Calculated properties

gas-phase insertion Pt(CH3)3Cp + SiHCl → Pt(SiHClCH3)(CH3)2Cp by transition-state theory with Eckart tunneling on ωB97M-V//ωB97X-D3(BJ) (remark: this method missed its lab check on rates; may be far slower at low pressure; another path may be far faster) → log₁₀ of the rate coefficient in cm³ molecule⁻¹ s⁻¹ at 100 °C in the high-pressure limit -20.1, log₁₀ of the rate coefficient in cm³ molecule⁻¹ s⁻¹ at 200 °C in the high-pressure limit -19.2, log₁₀ of the rate coefficient in cm³ molecule⁻¹ s⁻¹ at 300 °C in the high-pressure limit -18.6, log₁₀ of the rate coefficient in cm³ molecule⁻¹ s⁻¹ at 400 °C in the high-pressure limit -18.1
protonolysis reaction TaI5 + CH3CH(CH3)OH → Ta(CH3CH(CH3)O)I4 + HI in the gas phase by transition-state theory with Eckart tunneling on PW6B95-D3(BJ)//ωB97X-D3(BJ) (remark: the same calculation in ωB97M-V missed its lab check on rates; overstated, as the saddle lies below the reactants) → log₁₀ of the rate coefficient in cm³ molecule⁻¹ s⁻¹ at 100 °C in the high-pressure limit -14.2, log₁₀ of the rate coefficient in cm³ molecule⁻¹ s⁻¹ at 200 °C in the high-pressure limit -14.5, log₁₀ of the rate coefficient in cm³ molecule⁻¹ s⁻¹ at 300 °C in the high-pressure limit -14.7, log₁₀ of the rate coefficient in cm³ molecule⁻¹ s⁻¹ at 400 °C in the high-pressure limit -14.8